DFT results

Q: What does N12-SX give for orthorhombic Ba$_{2}$CaS$_{3}$ (#71)?
A: The theoretical band gap is 3.26 eV.

Task: estimate the BEEF-vdW result for the neutral P vacancy ($\mathrm{V_{P}}$) in orthorhombic GaAl$_{3}$N$_{3}$P (#38) (supercell of 64 atoms).
Answer: net spin magnetisation per cell 0.989 Bohr magnetons and maximum spin magnetic moment on a single atom 0.035 Bohr magnetons

Q: What does GAM give for orthorhombic Sr$_{3}$AgIn(001) (#63) (slab thickness = 5.6 Å) (remark: doubtful: it includes the strain energy of another functional's geometry)?
A: The surface energy σ is 0.46 J m-2.

Q: What does mBEEF give for cubic Sr$_{2}$InSn(110) (#225) (slab thickness = 11.3 Å) (remark: doubtful: it includes the strain energy of another functional's geometry)?
A: The surface energy σ is 0.50 J m-2.

Q: What does MACE-MPA-0 (machine-learned potential) give for ScNiAl4 (P21/m)?
A: The average volume per atom is 16.3 A^3/atom.

Task: estimate the r2SCAN result for rhombohedral Hf$_{8}$Al$_{3}$GaN$_{4}$ (#166).
Answer: volumetric mass density 10.93 g/cc, ⟨d$_{NN}$⟩ 2.404 Å, lattice parameter along the a axis 6.344 Å, lattice constant c 21.38 Å, mean Ga–neighbor distance (12 nearest neighbors) 3.050 Å and mean Al–neighbor distance (12 nearest neighbors) 3.053 Å

Q: What does r2SCAN+rVV10 give for LaNiCu2 (P-1)?
A: The average volume per atom is 16.8 A^3/atom.

Q: What does HSE06 give for the neutral Se vacancy ($\mathrm{V_{Se}}$) (site 4 of 6) in triclinic Cd$_{5}$ZnSe$_{6}$ (#1) (24-atom simulation cell, with respect to the elemental phases)?
A: The formation energy is 3.16 eV.